HSE06 gives As on the S site (site 2 of 2) in a sheet of ZrS2I2 (1 in 12) a calculated largest spacing between adjacent energy levels near the Fermi level of 1.186 eV, a calculated HOMO-LUMO energy gap ΔE_HL of 1.186 eV, a total spin magnetic moment of the cell of 1 μ_B and a max. atomic spin moment m_s of 0.192 μ_B. r²SCAN0 gives Ga16BiSe15 (space group P3m1) (remark: doubtful) a calculated largest spacing between adjacent energy levels near the Fermi level of 1.705 eV. r²SCAN predicts that a neutral Te vacancy (site 5 of 5) in Cd2Zn4SeTe5 (space group P1) (24-atom cell) has a calculated largest spacing between adjacent energy levels near the Fermi level of 1.304 eV and a calculated HOMO-LUMO energy gap ΔE_HL of 1.304 eV. HSE06 gives In2AlF5 (space group C2/c) a calculated largest spacing between adjacent energy levels near the Fermi level of 2.989 eV and a calculated HOMO-LUMO energy gap ΔE_HL of 2.989 eV. Experimentally, KNb3O8 (Cmcm) has an optical gap of 3.06 eV (solid-state synthesis, photocatalyst powder). HSE06 gives KNb3O8 (space group P2_1/m) a calculated largest spacing between adjacent energy levels near the Fermi level of 4.124 eV and a calculated HOMO-LUMO energy gap ΔE_HL of 4.124 eV. r²SCAN+rVV10 predicts that Fe on the Zn site in stannite-type Cu2ZnSnS4 (1 in 4) has a calculated largest spacing between adjacent energy levels near the Fermi level of 0.314 eV and a calculated HOMO-LUMO energy gap ΔE_HL of 0.314 eV. r²SCAN+D3(BJ) predicts that Sb on the Hg site in Hg2Zn5Se7 (space group Imm2) (1 in 4) has a calculated largest spacing between adjacent energy levels near the Fermi level of 0.904 eV and a calculated HOMO-LUMO energy gap ΔE_HL of 0.000 eV. HSE06 gives Pb2STe (space group P1) a calculated largest spacing between adjacent energy levels near the Fermi level of 0.920 eV and a calculated HOMO-LUMO energy gap ΔE_HL of 0.920 eV. HISS+SOC predicts that W2S3Se (space group Imm2) has a calculated largest spacing between adjacent energy levels near the Fermi level of 1.348 eV and a calculated HOMO-LUMO energy gap ΔE_HL of 1.348 eV. revTPSS gives lithium niobite (LiNbO2) a calculated largest spacing between adjacent energy levels near the Fermi level of 1.940 eV and a calculated HOMO-LUMO energy gap ΔE_HL of 1.639 eV. WC gives Ge on the As site (next to 4 Al) in GaAl2As3 (space group P6_3mc) (1 in 24) a calculated largest spacing between adjacent energy levels near the Fermi level of 0.701 eV and a calculated HOMO-LUMO energy gap ΔE_HL of 0.000 eV. HSE06 gives Sb substituting for Ge (site 5 of 5) in SnGe5 (space group P21) (1 in 20) a calculated largest spacing between adjacent energy levels near the Fermi level of 0.486 eV and a calculated HOMO-LUMO energy gap ΔE_HL of 0.000 eV. HSE06 gives Pb on the Ti site in SrTiF5 (space group C2/c) (1 in 4) (remark: doubtful) a calculated largest spacing between adjacent energy levels near the Fermi level of 1.840 eV. HSE06 predicts that a neutral Cd vacancy (next to 2 S and 2 Te) in CdHgSTe (space group Pm) (24-atom cell) (remark: doubtful: the run may have ended in a false, metastable or unconverged electronic or spin state) has a calculated largest spacing between adjacent energy levels near the Fermi level of 0.674 eV and a calculated HOMO-LUMO energy gap ΔE_HL of 0.000 eV. PBEsol gives a neutral Mn vacancy in CsMnCl3 (space group Pm-3m) (40-atom cell) a calculated largest spacing between adjacent energy levels near the Fermi level of 1.242 eV and a calculated HOMO-LUMO energy gap ΔE_HL of 0.000 eV. HSE06 predicts that Si substituting for Ge in CdGeO3 perovskite (space group Pnma) (1 in 8) has a calculated largest spacing between adjacent energy levels near the Fermi level of 3.130 eV and a calculated HOMO-LUMO energy gap ΔE_HL of 3.130 eV.